Calculated properties

rhombohedral BiRbS2 (space group R-3m), CB electrons
functional: r2SCAN+SOC
remark: The undoped crystal's own electrons and holes change the coefficient by 10 μV/K or more up to 10¹⁸ per cm³ at 900 K, and the second set's often at heavier doping and lower temperature too. Those values hang on the gap, and on giving electrons and holes the same relaxation time. r2SCAN usually makes a gap too narrow. HSE06 gives these bands a gap of 1.49 eV
(S²σ/τ)_max at T = 300 K: 4.0 ×10¹⁰ W/(m K² s)
(S²σ/τ)_max at T = 600 K: 11 ×10¹⁰ W/(m K² s)
(S²σ/τ)_max at T = 900 K: 16 ×10¹⁰ W/(m K² s)

cubic Nb3Sb2Te5 (space group I-43m), CB electrons
functional: r2SCAN+SOC
remark: The undoped crystal's own electrons and holes change the coefficient by 10 μV/K or more up to 10¹⁹ per cm³ at 900 K, and the second set's often at heavier doping and lower temperature too. Those values hang on the gap, and on giving electrons and holes the same relaxation time. r2SCAN usually makes a gap too narrow. HSE06 gives these bands a gap of 1.17 eV
(S²σ/τ)_max at T = 300 K: 14 ×10¹⁰ W/(m K² s)
(S²σ/τ)_max at T = 600 K: 18 ×10¹⁰ W/(m K² s)
(S²σ/τ)_max at T = 900 K: 19 ×10¹⁰ W/(m K² s)

rhombohedral ordered Ba3As0.5P1.5 (space group R3), holes
functional: HSE06+SOC
(S²σ/τ)_max at T = 300 K: 17 ×10¹⁰ W/(m K² s)
(S²σ/τ)_max at T = 600 K: 24 ×10¹⁰ W/(m K² s)
(S²σ/τ)_max at T = 900 K: 27 ×10¹⁰ W/(m K² s)

tetragonal NbGaSr2O6 (space group I4/m), CB electrons
functional: r2SCAN+SOC
(S²σ/τ)_max at T = 300 K: 25 ×10¹⁰ W/(m K² s)
(S²σ/τ)_max at T = 600 K: 48 ×10¹⁰ W/(m K² s)
(S²σ/τ)_max at T = 900 K: 56 ×10¹⁰ W/(m K² s)

Cu2ZnSiTe2S2 (space group C2), holes
functional: HSE06+SOC
(S²σ/τ)_max at T = 300 K: 19 ×10¹⁰ W/(m K² s)
(S²σ/τ)_max at T = 600 K: 45 ×10¹⁰ W/(m K² s)
(S²σ/τ)_max at T = 900 K: 66 ×10¹⁰ W/(m K² s)

orthorhombic AgNa2As (space group Cmcm), holes
functional: HSE06+SOC
(S²σ/τ)_max at T = 300 K: 14 ×10¹⁰ W/(m K² s)
(S²σ/τ)_max at T = 600 K: 37 ×10¹⁰ W/(m K² s)
(S²σ/τ)_max at T = 900 K: 68 ×10¹⁰ W/(m K² s)

PdP2O6 (space group C2/c), electrons
functional: HSE06+SOC
(S²σ/τ)_max at T = 300 K: 7.9 ×10¹⁰ W/(m K² s)
(S²σ/τ)_max at T = 600 K: 10 ×10¹⁰ W/(m K² s)
(S²σ/τ)_max at T = 900 K: 8.8 ×10¹⁰ W/(m K² s)

CdZnSe2 (space group R3m), holes
functional: HSE06+SOC
(S²σ/τ)_max at T = 300 K: 6.2 ×10¹⁰ W/(m K² s)
(S²σ/τ)_max at T = 600 K: 20 ×10¹⁰ W/(m K² s)
(S²σ/τ)_max at T = 900 K: 38 ×10¹⁰ W/(m K² s)

triclinic SnAu2BaSe3S (space group P1), CB electrons
functional: r2SCAN+SOC
remark: The undoped crystal's own electrons and holes change the coefficient by 10 μV/K or more up to 10¹⁸ per cm³ at 900 K, and the second set's often at heavier doping and lower temperature too. Those values hang on the gap, and on giving electrons and holes the same relaxation time. r2SCAN usually makes a gap too narrow. HSE06 gives these bands a gap of 1.29 eV
maximum S²σ/τ at 300 K for abs(S) ≥ 100 μV/K: 5.0 ×10¹⁰ W/(m K² s)

tetragonal Bi2Ni4Zr3Sb2 (space group I-42m), CB electrons
functional: HSE06+SOC
maximum S²σ/τ at 300 K for abs(S) ≥ 100 μV/K: 9.3 ×10¹⁰ W/(m K² s)

monoclinic HgCu2SiSeS3 (space group Cm), holes
functional: HSE06+SOC
maximum S²σ/τ at 300 K for abs(S) ≥ 100 μV/K: 23 ×10¹⁰ W/(m K² s)

triclinic CaBi6O20P4 (space group P-1), CB electrons
functional: r2SCAN+SOC
(S²σ/τ)_max at T = 300 K: 9.3 ×10¹⁰ W/(m K² s)
(S²σ/τ)_max at T = 600 K: 12 ×10¹⁰ W/(m K² s)
(S²σ/τ)_max at T = 900 K: 12 ×10¹⁰ W/(m K² s)

BiPdSbO6 (space group P312), holes
functional: HSE06+SOC
(S²σ/τ)_max at T = 300 K: 12 ×10¹⁰ W/(m K² s)
(S²σ/τ)_max at T = 600 K: 32 ×10¹⁰ W/(m K² s)
(S²σ/τ)_max at T = 900 K: 47 ×10¹⁰ W/(m K² s)

monoclinic Pt2CuS4 (space group P2/m), CB electrons
functional: r2SCAN+SOC
remark: The undoped crystal's own electrons and holes change the coefficient by 10 μV/K or more up to 10¹⁹ per cm³ at 600 K and up to 10²⁰ at 900 K, and the second set's often at heavier doping and lower temperature too. Those values hang on the gap, and on giving electrons and holes the same relaxation time. r2SCAN usually makes a gap too narrow. HSE06 gives these bands a gap of 0.98 eV
maximum S²σ/τ at 300 K for abs(S) ≥ 100 μV/K: 14 ×10¹⁰ W/(m K² s)

tetragonal In2ZnSe4 (space group I-4), holes
functional: r2SCAN+SOC
maximum S²σ/τ at 300 K for abs(S) ≥ 100 μV/K: 8.3 ×10¹⁰ W/(m K² s)

hexagonal perovskite Ta4Ba5O15, holes
functional: r2SCAN+SOC
(S²σ/τ)_max at T = 300 K: 9.5 ×10¹⁰ W/(m K² s)
(S²σ/τ)_max at T = 600 K: 17 ×10¹⁰ W/(m K² s)
(S²σ/τ)_max at T = 900 K: 20 ×10¹⁰ W/(m K² s)

Zn4P6N12S (space group I-43m), electrons
functional: HSE06+SOC
(S²σ/τ)_max at T = 300 K: 7.6 ×10¹⁰ W/(m K² s)
(S²σ/τ)_max at T = 600 K: 24 ×10¹⁰ W/(m K² s)
(S²σ/τ)_max at T = 900 K: 40 ×10¹⁰ W/(m K² s)

As2TeSe2 (space group C2/m), holes
functional: HSE06+SOC
(S²σ/τ)_max at T = 300 K: 10 ×10¹⁰ W/(m K² s)
(S²σ/τ)_max at T = 600 K: 25 ×10¹⁰ W/(m K² s)
(S²σ/τ)_max at T = 900 K: 40 ×10¹⁰ W/(m K² s)

rhombohedral Al4CdP4Se (space group R3m), holes
functional: r2SCAN+SOC
(S²σ/τ)_max at T = 300 K: 3.1 ×10¹⁰ W/(m K² s)
(S²σ/τ)_max at T = 600 K: 13 ×10¹⁰ W/(m K² s)
(S²σ/τ)_max at T = 900 K: 28 ×10¹⁰ W/(m K² s)

orthorhombic Sc2KF7 (space group Cmmm), holes
functional: r2SCAN+SOC
remark: The holes are so heavy that they may hop rather than move in bands, which the calculation assumes
(S²σ/τ)_max at T = 300 K: 18 ×10¹⁰ W/(m K² s)
(S²σ/τ)_max at T = 600 K: 20 ×10¹⁰ W/(m K² s)
(S²σ/τ)_max at T = 900 K: 21 ×10¹⁰ W/(m K² s)

monoclinic LiN3 (space group C2/m), CB electrons
functional: r2SCAN+SOC
(S²σ/τ)_max at T = 300 K: 16 ×10¹⁰ W/(m K² s)
(S²σ/τ)_max at T = 600 K: 49 ×10¹⁰ W/(m K² s)
(S²σ/τ)_max at T = 900 K: 75 ×10¹⁰ W/(m K² s)

cubic CuSbF6 (space group Fm-3m), holes
functional: HSE06+SOC
(S²σ/τ)_max at T = 300 K: 36 ×10¹⁰ W/(m K² s)
(S²σ/τ)_max at T = 600 K: 46 ×10¹⁰ W/(m K² s)
(S²σ/τ)_max at T = 900 K: 44 ×10¹⁰ W/(m K² s)

CaB2C2 (space group I4/mcm), holes
functional: HSE06+SOC
maximum S²σ/τ at 300 K for abs(S) ≥ 100 μV/K: 20 ×10¹⁰ W/(m K² s)

orthorhombic Sn2CaSe3 (space group Immm), holes
functional: HSE06+SOC
maximum S²σ/τ at 300 K for abs(S) ≥ 100 μV/K: 4.0 ×10¹⁰ W/(m K² s)
maximum S²σ/τ at 600 K for abs(S) ≥ 100 μV/K: 16 ×10¹⁰ W/(m K² s)